According to r2SCAN+rVV10//rev-vdW-DF2, the reaction cyclo[C(CH3)CH2CH2CHCH]* → MeCpH* + H* on Ir(211) (MeCpH: 1-methylcyclopentadiene) (remark: not checked against measurements) has a reaction energy relative to isolated adsorbed species, without coadsorbate interactions of -0.96 eV.
At the HSE06 ΔSCF level, a C atom (bonded to 3 Si at 1.78 to 1.79 Å; 0.0 Å from the defect's centre; 0.8 Å into the 4H-SiC from the interface at the C face (000-1) of 4H-SiC) at a C dangling bond (backed by three Si) (charge -1; 0.8 Å into the 4H-SiC from the interface at the C face (000-1) of 4H-SiC) in a stack of SiO2 on the polar planes of SiC (4H polytype, model 2) (remark: atoms' shifts narrowly missed their lab check; one small model of the interface) shows a C 1s binding energy shift with respect to the average in the interior of defect-free 4H-SiC of -2.23 eV.
According to rev-vdW-DF2, gaseous Sn(C6H11)3Cl (C6H11 has SMILES [CH-]1CCCCC1) (from the crystal with space group P21/c, 4 formula units per primitive cell) has a permanent dipole moment of 3.62 D, a Sn-Cl bond length (avg.) of 2.400 Å and a Sn-C bond length (avg.) of 2.186 Å.
At the PBEsol on HSE06 geometries level, a Zn dopant on a Si site in sinoite (N2OSi2) (charge -1, spin 1/2, about C1 symmetry, nucleus: N with 2 Si at 1.65 to 1.67 Å and 1 Zn at 1.93 Å, 3.02 Å from the atom with the most spin) shows an isotropic ¹⁴N hfcc of 15.8 MHz, a dipolar hyperfine coupling T of ¹⁴N (A∥ = A_iso + 2T) of 4.54 MHz, a ¹⁴N NQCC of -1.90 MHz and an integrated spin magnetization in the atom's Voronoi volume of 0.093 electrons.
According to HSE06 on r2SCAN geometries, an O atom (bonded to 1 In, 1 Ga and 1 Zn at 1.86 to 2.12 Å) in a-In–Ga–Zn–O with cation ratio In:Ga:Zn = 1:2:1 (defect-free, quenched sample 4) (remark: such values missed their lab check; a learned potential made the glass) has an electric quadrupole coupling constant C_Q of the O-17 nucleus of 4.15 MHz.
According to r2SCAN+rVV10, the band of the umbrella of CH3 bonded to N (mixed with the antisymmetric deformation of CH3 bonded to N; 4 modes per cell) at the reacting site after the step N-H* + SiMe2(NMe2)2 → N-SiMe(NMe2)2* + CH4 on β-Si3N4(0001) (NH2: 6.0 nm⁻², NH: 6.0 nm⁻²) (1.5 nm² cell) (remark: the product may have lower forms) has a weight of the assigned motion in the band of 71 %.
According to HSE06 on r2SCAN geometries, a Ga atom (bonded to 5 O; to 4 O without the defect; 2.62 Å from the defect) at interstitial H (charge -1; as a hydroxyl; nearest metals Zn at 2.6 Å, Ga at 2.6 Å, In at 2.8 Å, Ga at 2.9 Å and Zn at 3.3 Å) in a-In–Ga–Zn–O with cation ratio In:Ga:Zn = 3:2:1 (remark: such values missed their lab check; a learned potential made the glass; metals trap two of the electrons, and in HSE06 such forms are almost never as stable as charge +1; includes a lasting rearrangement of the glass) has a C_Q (e²qQ/h) of ⁷¹Ga of 10.3 MHz.
According to r2SCAN+rVV10, polar orthorhombic (Pca21) Hf0.5Zr0.5O2 with Ce on 25% of the cation sites (stress-free, one quasi-random Hf12Zr12Ce8O64 cell) (remark: not checked against measurements) has a tr(ε_∞)/3 of 5.41.
At the r2SCAN-D4/SMD//B3LYP-D4 level, rupture of the silicon–carbon bond of the low-k organosilicate model compound SiF3-CH3 by the HF2⁻ anion in an aqueous medium (1 further explicit water, etchant at 1 mol/L, associative path) (remark: this method missed its lab check; with so few waters the separated reactants lie too high, so the etchant seems too reactive) shows a Gibbs free energy of association of the separated reactants into the reactant complex at 25 °C of 25.6 kJ mol⁻¹, a G_rel of the Si–F bond-forming, H-transfer transition state TS1 (25 °C, zero at separated reactants) of 28.0 kJ mol⁻¹, a ΔG_IM relative to the sum of the isolated reactants (adduct intermediate, T = 25 °C) of 3.8 kJ mol⁻¹, a Gibbs energy of the second transition state relative to the separated reactants (Si-F forms, Si-C breaks and 2 H transfers, 25 °C) of 107.5 kJ/mol and a Gibbs free energy of the product complex relative to the separated reactants at 25 °C of -119.9 kJ mol⁻¹.
At the r2SCAN+rVV10 level, an unsupported 8-cation-layer Hf0.5Zr0.5O2 (112) slab cleaved from the tetragonal P42/nmc phase (indexed on a 3.6 × 3.6 × 5.2 Å cell, Hf and Zr in alternate planes, with 3 × (O replaced by NH) on each face per 37 Å² cell) (remark: not checked against measurements; sensitive to the arrangement of H; the k-mesh can miss a band edge) shows an average ionization potential of the two surfaces of 4.67 eV, an electron affinity E_vac − E_C (avg. of both sides) of 1.00 eV and a calculated band-gap energy (counting any surface states) of 3.68 eV.
At the transition-state theory on r2SCAN+rVV10 level, the etch step (*Si)3SiCl + HCl(g) → (*Si)2SiCl2 + *SiH (HCl breaking the Si-Si back bond) on Si(111) with every top Si atom bearing a single Cl (1.15 nm² cell) (remark: this method missed its lab check on barriers; other bonds change too) shows a log10 of the rate per vacant site in s⁻¹ for barrier crossing from the gas phase, 1 Torr and 25 °C of -44.4, a log10 of the rate per vacant site in s⁻¹ for barrier crossing from the gas phase, 1 Torr and 250 °C of -24.4, a log10 of the rate per vacant site in s⁻¹ for barrier crossing from the gas phase, 1 Torr and 600 °C of -13.6 and a common logarithm of the elementary-step rate constant in s⁻¹ at 25 °C, referenced to the adsorbed state of -38.0.
At the RPBE level, Sb/Cu(111) surface alloy with 0.25 ML Sb in the top layer (remark: the added element's arrangement is assumed) shows a WF of 4.20 eV.
According to B2GP-PLYP-D3(BJ)//ωB97X-D3(BJ), the gas-phase dissociative ionization e⁻ + MoCpCl(CO) → MoCpCl + CO⁺ + 2 e⁻ (remark: not checked against measurements) has a thermodynamic threshold (T = 0 K) of 15.48 eV.
According to r2SCAN+rVV10//rev-vdW-DF2, CCO(a) → C2(a) + O(a) on the Ru(10-15) facet (remark: the same calculation in rev-vdW-DF2 missed its lab check) has an activation energy (E_a) relative to the adsorbed reactant state of 1.22 eV.
At the r2SCAN-D4//ωB97X-D3(BJ) level, the gas-phase dissociative ionization e⁻ + CF3C≡CF → C3F3 + F⁺ + 2 e⁻ (parent molecule: tetrafluoropropyne) shows a thermodynamic threshold (T = 0 K) of 22.12 eV.
At the r2SCAN+rVV10 level, TiO2 (rutile) ((001) film clamped to the lattice of WO2, space group I-4) (remark: not checked against measurements) shows a deformation energy vs. the unstressed lattice of 206.2 meV per formula unit, a ½(σ_11 + σ_22) in the film plane (positive when tensile) of 10.7 GPa and a biaxial strain ε (ε > 0 for tension) of 6.62 %.
According to PBEsol on rescaled r2SCAN geometries, a freestanding 4.04 nm thick membrane with (111) surface orientation, made of cubic NiSi2 in Fm-3m, no. 225 (39 atomic layers, both faces Si-terminated and cut 0.78 Å above the next Ni layer) (remark: not checked against measurements) has an E − E_bulk per atom at 0 K of 0.050 eV per atom and a (E − E_bulk)/A at 0 K (A the nominal surface area) of 1.23 J m-2.
According to r²SCAN, an O atom (bonded to 1 In and 3 Zn; 3.68 Å from the defect) at an O vacancy (charge +2; the missing O was bonded to 3 In; nearest metals In at 2.3 Å, In at 2.5 Å, In at 3.0 Å, In at 3.2 Å and In at 3.3 Å) in a-In–Ga–Zn–O with cation ratio In:Ga:Zn = 5:1:6 (remark: not checked against measurements; a learned potential made the glass; includes a lasting rearrangement of the glass; without the cell's charged background, about 0.2 eV higher per unit of positive charge; with the core hole its sign may differ) has an initial-state O 1s core-level binding energy shift relative to the O average in the defect-free film of 0.45 eV and a change in the atom's initial-state O 1s binding energy on introducing the defect of -0.04 eV.
According to HSE06-D3(BJ)//r2SCAN+rVV10, the reaction Hf* + 4 F* + Ga(NMe2)3(g) → Hf vacancy + HfF3(NMe2)(g) + GaF(NMe2)2(g) at a top Hf atom (originally bonded to 5 F and 1 O) on a-HfO2 surface, F surface density 6.7 nm⁻² (1.19 nm² cell) (remark: r2SCAN+rVV10 missed its lab check on which materials etch; one patch of a glass that a learned potential made; the surface is metastable, as it has a lower form) has a total reaction energy per atom removed of 4.34 eV.
At the transition-state theory on ωB97M-V//r2SCAN+rVV10 level, the reaction O-H* + WF6 → O-WF5* + HF on amorphous Al2O3 with 7.2 OH/nm² (1.11 nm² cell, gas at 10 Pa) (remark: r2SCAN+rVV10 missed its lab check on sticking probabilities; a higher saddle may lie on the way; includes a surface proton's move; one patch of a glass that a learned potential made; other bonds change too; the slab has a lower form) shows an activation energy of the reaction from the adsorbed state, from the local Arrhenius slope at 250 °C of 1.31 eV and a log10 of the first-order rate constant for reaction of the adsorbed species, in s⁻¹, at 250 °C of 1.3.
According to r2SCAN+rVV10, ZrO2 (polar orthorhombic Pca2₁) doped with Cr on 6.25% of the cation sublattice and charge-balanced by vacancies on 1.56% of O sites (stress-free, one quasi-random Zr30Cr2O63 cell, uniform polarization reversal through the tetragonal structure) has an average displacement of the anions with respect to the cations of 0.519 Å and an anion effective charge Z_eff averaged over its displacement of -1.94 e.
At the CCSD(T)//ωB97X-D3(BJ) level, GeFBr⁻ formation by electron attachment to gas-phase GeF2Br with loss of a neutral fluorine atom (remark: not checked against measurements) shows a thermodynamic threshold (T = 0 K) of 1.89 eV.
According to r2SCAN+rVV10, NbCl5 adsorbed on hydroxylated α-cristobalite SiO2(101) with 4.9 single Si–OH groups per nm² (coverage 0.61 per nm², intact) has a shortest Nb(adsorbate)-O(surface) bond length of 2.31 Å, a shortest H-bond distance r(H···Cl), surface O-H donor of 2.40 Å and a largest change in Nb-Cl bond length on adsorption of 0.088 Å.
According to r2SCAN-D4/SMD//B3LYP-D4 with 12 explicit outer waters, the aqueous equilibrium [Pb(OH)2(H2O)2] ⇌ [Pb(OH)3]⁻ + H2O + H⁺ (remark: the same calculation in ωB97M-V/SMD missed its lab check; the method's mean absolute error on like measurements is 2.6 log units) has an acid dissociation exponent at 25 °C of 9.6.
According to GGA-PBEsol, polar orthorhombic (Pca21) HfO2 with Sn on 6.25% of the cation sites (stress-free, one quasi-random Hf30Sn2O64 cell, uniform polarization reversal with the polar and spacer layers swapping roles) (remark: not checked against measurements) has an activation barrier for ferroelectric switching of 69.0 meV per formula unit, an energy of the switched state relative to the initial state, with the dopant sites unchanged of 0.0 meV per formula unit and a ferroelectric polarization P_s along c, half of the total reversal 2P_s of 52.8 μC/cm².
At the HSE level, a complex of a Si dopant on a Ga site and an O dopant on a P site in cubic GaP (in its lowest form at each charge) (remark: the pair may not be bound; not checked against measurements) shows a CTL (+2/0) referenced to the valence band edge, cell volume changed hydrostatically by -1.5% of 0.865 eV, a CTL (+2/0) referenced to the valence band edge, cell volume changed hydrostatically by +1.5% of 0.990 eV, an E_v-referenced +2/0 charge-state transition energy at -2% biaxial strain in the (001) plane, most favourable orientation of 0.626 eV, an E_v-referenced +2/0 charge-state transition energy at +2% biaxial strain in the (001) plane, most favourable orientation of 0.836 eV, a (+2/0) charge transition level above the VBM at -1% strain under uniaxial stress along [110], most favorable defect orientation of 0.827 eV and a (+2/0) charge transition level above the VBM at +1% strain under uniaxial stress along [110], most favorable defect orientation of 0.899 eV.
According to r2SCAN+rVV10, GaN in the flat-layer P6_3/mmc-type hexagonal structure (planarity imposed), 16.7% of cation sites occupied by Y (clamped to the wurtzite phase's (0001) plane at 0% biaxial strain, one quasi-random Ga40Y8N48 cell) has a mean q_B(Ga) of 1.66 e, a mean q_B(Y) of 2.00 e and a mean q_B(N) of -1.72 e.
According to r²SCAN, antipolar orthorhombic Pbca HfO2 with 1.56% uncompensated O vacancies on the O sites (clamped to the polar phase's (111) plane at 0% biaxial strain, in its own lowest orientation, Hf32O63 cell) (remark: not checked against measurements) has a shortest edge length of the pseudo-cubic unit cell of 5.014 Å, an intermediate pseudocubic lattice constant of 5.054 Å and a largest pseudocubic lattice parameter of 5.234 Å.
According to PBEsol (partly with r2SCAN force constants) + T-matrix and Boltzmann transport, a Cd dopant on a Si site in 4H-CSi (4H polytype, hexagonal (h) Si site, charge -2, no free-carrier scattering, 1e20 defects/cm³) (remark: the same calculation in r2SCAN missed its lab check on dopants that give free carriers; the defect's scattering is probably a little low; from a small supercell, whose images affect the defect strongly) has an average inverse phonon lifetime due to defects at 2 THz of 1.6 ns⁻¹, an average inverse phonon lifetime due to defects at 3 THz of 30 ns⁻¹, an average inverse phonon lifetime due to defects at 4 THz of 690 ns⁻¹, an average inverse phonon lifetime due to defects at 6 THz of 64 ns⁻¹, an average inverse phonon lifetime due to defects at 8 THz of 81 ns⁻¹ and an average inverse phonon lifetime due to defects at 12 THz of 91 ns⁻¹.
According to GGA-PBEsol, Pd_6 cluster on the clean GaN(10-10) surface (lowest form found, unreacted with the surface) (remark: the same calculation in r2SCAN+rVV10 missed its lab check; a larger cell may hold a lower, longer shape) has a binding energy per atom relative to isolated adatoms (positive = bound) of 0.66 eV, an energy required to detach a single atom from the cluster onto the bare surface as an isolated adatom of 0.89 eV, an energy per atom relative to the bulk metal of 0.91 eV, a cohesive energy per atom of the adsorbed cluster, including its bonding to the surface, vs. free atoms (positive = bound) of 3.53 eV, an energy cost of dividing into two surface-bound clusters with 4 and 2 atoms of 1.76 eV and an energy cost of dividing into two surface-bound clusters with 3 and 3 atoms of 1.84 eV.
According to PBE0-D3(BJ)//ωB97X-D3(BJ), gaseous Rh(NMe2) (name: (dimethylamido)rhodium) (remark: not checked against measurements) has a vertical ionization potential of 6.71 eV, a vertical electron affinity of 0.62 eV, an adiabatic electron affinity (EA_a) of 0.65 eV and a VDE (anion) of 0.75 eV.
At the r2SCAN ΔSCF on r2SCAN+rVV10 geometries level, a C atom (bonded to 3 H and O) of intact adsorbed MeOH on hydroxylated wz-ZnO(0001) (5.6 μ-OH nm⁻²) (coverage 0.92 per nm²) (remark: not checked against measurements; the slab has an unscreened polarization field; a bond of the surface opens) shows a BE(C 1s) − BE(1s of C bonded to 3 H and O in gaseous MeOH) of -2.24 eV, an initial-state part of the C 1s shift (relative to C bonded to 3 H and O in gaseous MeOH) of -0.59 eV and a final-state (screening) part of the C 1s shift (relative to C bonded to 3 H and O in gaseous MeOH) of -1.65 eV.